| compound | space group | system | functional | remark | result | measured |
|---|---|---|---|---|---|---|
| anatase (TiO<sub>2</sub>) | - | Ge-for-Ti substitution, 1 of 18 replaced | DD-PBE0 | - | calculated widest gap near the Fermi level 3.765 eV; calculated gap between filled and empty levels 3.765 eV | undoped TiO2 (anatase, I41/amd): band gap = 3.3 eV |
| (11-20) KCaSbI<sub>6</sub> surface | P312, trigonal | 11.8 Å thick | r²SCAN | - | surface energy 0.18 J/m2 | - |
| Pb<sub>2</sub>CGe | R3m, rhombohedral | - | PET-MAD-S 1.6 (machine-learned potential) | - | volume 25.3 Å³/atom | - |
| TaWS<sub>3</sub>Te | - | atomically thin sheet | HSE06 | doubtful | work function 5.84 eV | - |
| ZrSnSe<sub>4</sub> | I-4, tetragonal | Sb-for-Sn substitution, 1 of 5 replaced | HSE06 | - | substitution energy 1.25 eV | - |
| Mg<sub>3</sub>MnN<sub>3</sub> | P3, trigonal | neutral Mn monovacancy, 42-site supercell, all Δμ = 0 relative to the elemental phases | HSE06 | doubtful: it includes the strain energy of another functional's geometry | defect formation energy 5.01 eV | - |
| Pt<sub>7</sub>AlGe<sub>2</sub> | I4/mmm, tetragonal | - | GGA-PBEsol | - | density of states within about 0.4 eV of the Fermi level 0.423 states/eV per atom | - |
| (11-20) ordered Mg<sub>0.25</sub>Zn<sub>0.75</sub>Se<sub>0.75</sub>Te<sub>0.25</sub> surface | R3m, rhombohedral | 10.3 Å thick | r²SCAN | - | calculated band gap 2.26 eV | - |
| BiSO | I4/mmm, tetragonal | neutral Bi monovacancy, 30-atom simulation cell | r²SCAN | doubtful | net spin moment of the cell 2.981 μB; largest spin moment on one atom 0.212 μB | - |
| Rb2LiAlF6 | P-3m1 | Si substituting for Al, 1 in 6 | r2SCAN+D3(BJ) | - | substitution energy 5.98 eV | - |
| Zr<sub>6</sub>BiSb | Pm-3, cubic | neutral native Bi interstitial, 32-atom simulation cell | GGA-PBEsol | - | density of states within about 0.4 eV of the Fermi level 1.059 states/eV per atom | - |
| In4NP2As | Cm | (010) surface, 8.0 Å film | r²SCAN | - | surface energy 0.59 J/m2 | - |
| KNa<sub>2</sub>SbCl<sub>6</sub> | R3, rhombohedral | Rb-for-Na substitution (site 1 of 2), 1 of 8 replaced | HSE06 | - | calculated widest gap near the Fermi level 4.500 eV; calculated gap between filled and empty levels 4.500 eV | - |
| Ru9Zn7Sb8 | Fm-3m | As substituting for Sb (4-fold site), 1 in 8 | r²SCAN | - | substitution energy 0.06 eV | - |
| ScRh6Ga5 | C2/m | neutral Rh vacancy (next to 6 Ga, 6 Rh and 2 Sc), 36-atom cell | r²SCAN | - | density of states within about 0.4 eV of the Fermi level 0.309 states/eV per atom | - |
| (10-10) Cr<sub>2</sub>Al surface | P-3m1, trigonal | 14.1 Å thick | GGA-PBEsol | - | surface energy 3.44 J/m2 | - |
| InGa6As7 | I-4m2 | - | DD-RSH-CAM | - | calculated widest gap near the Fermi level 1.181 eV; calculated gap between filled and empty levels 1.181 eV | - |
| Nb<sub>5</sub>MoSn<sub>2</sub> | P-4m2, tetragonal | vanadium-for-Nb substitution (site 1 of 2), 20% V-doped | r2SCAN+D3(BJ)-ATM | - | density of states within about 0.4 eV of the Fermi level 0.975 states/eV per atom | - |
| (100) HgS surface | Pmn2<sub>1</sub>, orthorhombic | 3.8 Å thick | HSEsol | - | ionization energy 5.85 eV | HgS (phase not stated): ionisation energy = 5.9 eV (photoelectric threshold) |
| Ba<sub>2</sub>CaGa<sub>2</sub>P<sub>4</sub> | C2/m, monoclinic | - | HSE06 | - | density 4.261 g/cm³; mean distance to the nearest neighbour 2.613 Å; lattice constant a 15.68 Å; lattice constant b 4.032 Å; lattice constant c 7.579 Å; β of the conventional cell 109.9 ° | - |
| (11-20) TiCoSi<sub>4</sub> surface | R-3m, rhombohedral | 9.0 Å thick | LDA | doubtful: it includes the strain energy of another functional's geometry | surface energy 1.99 J/m2 | - |
| (110) Pd<sub>2</sub>NiTe<sub>2</sub> surface | Ibam, orthorhombic | 10.9 Å thick | BEEF-vdW | - | density of states within about 0.2 eV of the Fermi level 0.602 states/eV per atom | - |
| (100) SrAu<sub>2</sub>AgGe surface | Imm2, orthorhombic | 8.8 Å thick | AM05 | doubtful: it includes the strain energy of another functional's geometry | surface energy 0.94 J/m2 | - |
| Pb6S4SeTe | Cm | neutral Pb vacancy (next to 1 S, 2 Se and 2 Te), 36-atom cell, from the pure elements | r²SCAN | doubtful: it includes the strain energy of another functional's geometry | defect formation energy 2.05 eV | - |